Calculated properties

At the TASK level, C3 Cr2 Hf2 (R3m) shows a theoretical bandgap energy of 0.00 eV.